Crystal  Case  Method  Remark  Result
gaseous GeMeBr3⁺  doublet, cation of: tribromo(methyl)germane  ωB97X-D3(BJ)  -  Hirshfeld charge on the Ge atom 0.44 e; Hirshfeld charge on the methyl ligand 0.12 e; least positive Hirshfeld charge on one Br atom 0.05 e; most positive Hirshfeld charge on one Br atom 0.19 e; Hirshfeld spin population on the Ge atom 0.01; Hirshfeld spin population on the methyl ligand 0.00
gaseous GeFBr⁻  doublet, anion of: bromofluorogermylene  ωB97X-D3(BJ)  -  Hirshfeld charge on the Ge atom -0.21 e; Hirshfeld charge on the F atom -0.35 e; Hirshfeld charge on the Br atom -0.43 e; Hirshfeld spin population on the Ge atom 0.87; Hirshfeld spin population on the F atom 0.06; Hirshfeld spin population on the Br atom 0.07
gaseous GeCl2(OtBu)⁺  singlet, cation of: (tert-butoxo)dichlorogermanium  ωB97X-D3(BJ)  the ion is at best metastable  Hirshfeld charge on the Ge atom 0.72 e; Hirshfeld charge on each Cl atom 0.07 e; Hirshfeld charge on the tert-butoxo ligand 0.14 e
gaseous GeF(NH2)3  name: triaminofluorogermane  ωB97X-D3(BJ)  -  Hirshfeld charge on the Ge atom 0.57 e; Hirshfeld charge on the F atom -0.28 e; Hirshfeld charge on each amido ligand -0.10 e
gaseous GeMe3(NMe2)  name: (dimethylamino)trimethylgermane  ωB97X-D3(BJ)  -  Hirshfeld charge on the Ge atom 0.44 e; Hirshfeld charge on each methyl ligand -0.09 e; Hirshfeld charge on the dimethylamido ligand -0.16 e
gaseous GeCl3I⁺  doublet, cation of: trichloroiodogermane  ωB97X-D3(BJ)  -  Hirshfeld charge on the Ge atom 0.45 e; Hirshfeld charge on each Cl atom 0.01 e; Hirshfeld charge on the I atom 0.53 e; Hirshfeld spin population on the Ge atom 0.01; lowest Hirshfeld spin population on one Cl atom 0.00; highest Hirshfeld spin population on one Cl atom 0.06
gaseous GeFI2⁻  singlet, anion of: fluorodiiodogermyl radical  ωB97X-D3(BJ)  -  Hirshfeld charge on the Ge atom 0.07 e; Hirshfeld charge on the F atom -0.32 e; Hirshfeld charge on each I atom -0.38 e
gaseous Ge(O)Me2⁻  doublet, anion of: dimethyloxogermanium  ωB97X-D3(BJ)  -  Hirshfeld charge on the Ge atom 0.09 e; Hirshfeld charge on the O atom -0.62 e; Hirshfeld charge on each methyl ligand -0.23 e; Hirshfeld spin population on the Ge atom 0.56; Hirshfeld spin population on the O atom 0.23; Hirshfeld spin population on each methyl ligand 0.11
gaseous GeCl3(OEt)⁺  doublet, cation of: trichloro(ethoxy)germane  ωB97X-D3(BJ)  the ion is at best metastable  Hirshfeld charge on the Ge atom 0.53 e; least positive Hirshfeld charge on one Cl atom -0.01 e; most positive Hirshfeld charge on one Cl atom 0.00 e; Hirshfeld charge on the ethoxo ligand 0.47 e; Hirshfeld spin population on the Ge atom 0.01; lowest Hirshfeld spin population on one Cl atom 0.00
gaseous GeCl3(OiPr)  name: trichloro(isopropoxy)germane  ωB97X-D3(BJ)  -  Hirshfeld charge on the Ge atom 0.48 e; least positive Hirshfeld charge on one Cl atom -0.12 e; most positive Hirshfeld charge on one Cl atom -0.11 e; Hirshfeld charge on the isopropoxo ligand -0.12 e
gaseous GeF4(PMe3)⁻  doublet, in loosely held pieces, anion of: tetrafluoro(trimethylphosphine)germanium  ωB97X-D3(BJ)  -  Hirshfeld charge on the Ge atom 0.36 e; least positive Hirshfeld charge on one F atom -0.34 e; most positive Hirshfeld charge on one F atom -0.29 e; Hirshfeld spin population on the Ge atom 0.62; lowest Hirshfeld spin population on one F atom 0.04; highest Hirshfeld spin population on one F atom 0.15
gaseous GeMe3(dmae)  name: (2-dimethylaminoethoxy)trimethylgermane  ωB97X-D3(BJ)  -  Hirshfeld charge on the Ge atom 0.46 e; Hirshfeld charge on each methyl ligand -0.10 e; Hirshfeld charge on the 2-dimethylaminoethoxo ligand -0.18 e
gaseous GeCl2(NHMe2)  name: dichloro(dimethylamine)germanium  ωB97X-D3(BJ)  -  Hirshfeld charge on the Ge atom 0.22 e; Hirshfeld charge on each Cl atom -0.26 e; Hirshfeld charge on the dimethylamine ligand 0.30 e
gaseous GeH3(OMe)⁻  doublet, anion of: methoxygermane  ωB97X-D3(BJ)  the ion is at best metastable  Hirshfeld charge on the Ge atom -0.07 e; least positive Hirshfeld charge on one lone H on the central Ge -0.19 e; most positive Hirshfeld charge on one lone H on the central Ge -0.13 e; Hirshfeld charge on the methoxo ligand -0.47 e; Hirshfeld spin population on the Ge atom 0.59; lowest Hirshfeld spin population on one lone H on the central Ge 0.01
gaseous GeH2(AsH3)⁻  doublet, rearranged, anion of: (arsine)dihydridogermanium  ωB97X-D3(BJ)  -  Hirshfeld charge on the Ge atom -0.32 e; Hirshfeld spin population on the Ge atom 0.29
gaseous GeCl2I2⁻  doublet, anion of: dichlorodiiodogermane  ωB97X-D3(BJ)  -  Hirshfeld charge on the Ge atom 0.17 e; Hirshfeld charge on each Cl atom -0.26 e; Hirshfeld charge on each I atom -0.32 e; Hirshfeld spin population on the Ge atom 0.27; Hirshfeld spin population on each Cl atom 0.06; Hirshfeld spin population on each I atom 0.31
gaseous GeMeI2⁻  singlet, anion of: diiodo(methyl)germanium  ωB97X-D3(BJ)  -  Hirshfeld charge on the Ge atom -0.02 e; Hirshfeld charge on the methyl ligand -0.24 e; Hirshfeld charge on each I atom -0.37 e
gaseous Ge(SH)4⁻  doublet, anion of: tetrakis(sulfanyl)germane  ωB97X-D3(BJ)  -  Hirshfeld charge on the Ge atom 0.11 e; least positive Hirshfeld charge on one sulfanyl ligand -0.31 e; most positive Hirshfeld charge on one sulfanyl ligand -0.24 e; Hirshfeld spin population on the Ge atom 0.37; lowest Hirshfeld spin population on one sulfanyl ligand 0.05; highest Hirshfeld spin population on one sulfanyl ligand 0.26
gaseous GeMeBr  name: bromo(methyl)germanium  ωB97X-D3(BJ)  -  Hirshfeld charge on the Ge atom 0.30 e; Hirshfeld charge on the methyl ligand -0.11 e; Hirshfeld charge on the Br atom -0.19 e
gaseous GeCl3(NCO)⁻  doublet, anion of: trichloro(isocyanato)germane  ωB97X-D3(BJ)  -  Hirshfeld charge on the Ge atom 0.31 e; least positive Hirshfeld charge on one Cl atom -0.34 e; most positive Hirshfeld charge on one Cl atom -0.25 e; Hirshfeld charge on the isocyanato ligand -0.38 e; Hirshfeld spin population on the Ge atom 0.42; lowest Hirshfeld spin population on one Cl atom 0.08
gaseous GeMe3Br⁺  doublet, cation of: bromotrimethylgermane  ωB97X-D3(BJ)  -  Hirshfeld charge on the Ge atom 0.50 e; least positive Hirshfeld charge on one methyl ligand 0.08 e; most positive Hirshfeld charge on one methyl ligand 0.30 e; Hirshfeld charge on the Br atom 0.04 e; Hirshfeld spin population on the Ge atom 0.14; lowest Hirshfeld spin population on one methyl ligand 0.04
gaseous GeFCl2  name: dichlorofluorogermyl radical  ωB97X-D3(BJ)  -  Hirshfeld charge on the Ge atom 0.46 e; Hirshfeld charge on the F atom -0.22 e; Hirshfeld charge on each Cl atom -0.12 e; Hirshfeld spin population on the Ge atom 0.61; Hirshfeld spin population on the F atom 0.08; Hirshfeld spin population on each Cl atom 0.15
gaseous GeMe2(OMe)2  name: dimethoxydimethylgermane  ωB97X-D3(BJ)  -  Hirshfeld charge on the Ge atom 0.52 e; Hirshfeld charge on each methyl ligand -0.05 e; Hirshfeld charge on each methoxo ligand -0.21 e
gaseous GeCpMe3⁻  doublet, in loosely held pieces, anion of: (cyclopentadienyl)trimethylgermane  ωB97X-D3(BJ)  the ion is at best metastable  Hirshfeld charge on the Ge atom 0.27 e; Hirshfeld spin population on the Ge atom 0.55
gaseous GeCl3(acac)⁻  doublet, anion of: (acetylacetonato)trichlorogermane  ωB97X-D3(BJ)  -  Hirshfeld charge on the Ge atom 0.46 e; least positive Hirshfeld charge on one Cl atom -0.32 e; most positive Hirshfeld charge on one Cl atom -0.23 e; Hirshfeld charge on the acetylacetonato ligand -0.68 e; Hirshfeld spin population on the Ge atom 0.02; lowest Hirshfeld spin population on one Cl atom 0.00
gaseous GeCl3(OCH2CF3)⁻  doublet, anion of: trichloro(2,2,2-trifluoroethoxy)germane  ωB97X-D3(BJ)  -  Hirshfeld charge on the Ge atom 0.30 e; least positive Hirshfeld charge on one Cl atom -0.34 e; most positive Hirshfeld charge on one Cl atom -0.26 e; Hirshfeld charge on the 2,2,2-trifluoroethoxo ligand -0.37 e; Hirshfeld spin population on the Ge atom 0.43; lowest Hirshfeld spin population on one Cl atom 0.09
gaseous GeCl2I⁺  singlet, cation of: dichloroiodogermyl radical  ωB97X-D3(BJ)  -  Hirshfeld charge on the Ge atom 0.57 e; Hirshfeld charge on each Cl atom 0.07 e; Hirshfeld charge on the I atom 0.29 e
gaseous GeH2(NHMe2)⁻  doublet, in loosely held pieces, anion of: (dimethylamine)dihydridogermanium  ωB97X-D3(BJ)  -  Hirshfeld charge on the Ge atom -0.54 e; Hirshfeld spin population on the Ge atom 0.90
gaseous GeMe3(NC4H8)  name: trimethyl(pyrrolidino)germane  ωB97X-D3(BJ)  -  Hirshfeld charge on the Ge atom 0.44 e; least positive Hirshfeld charge on one methyl ligand -0.10 e; most positive Hirshfeld charge on one methyl ligand -0.09 e; Hirshfeld charge on the pyrrolidino ligand -0.16 e
gaseous Ge(O)H⁻  singlet, anion of: hydridooxogermanium  ωB97X-D3(BJ)  -  Hirshfeld charge on the Ge atom -0.17 e; Hirshfeld charge on the O atom -0.62 e; Hirshfeld charge on the H atom -0.21 e
gaseous GeF(NH2)2⁺  singlet, cation of: diamidofluorogermanium  ωB97X-D3(BJ)  -  Hirshfeld charge on the Ge atom 0.87 e; Hirshfeld charge on the F atom -0.14 e; Hirshfeld charge on each amido ligand 0.14 e
gaseous GeH2I⁺  singlet, cation of: iodogermyl radical  ωB97X-D3(BJ)  -  Hirshfeld charge on the Ge atom 0.65 e; Hirshfeld charge on each H atom 0.04 e; Hirshfeld charge on the I atom 0.27 e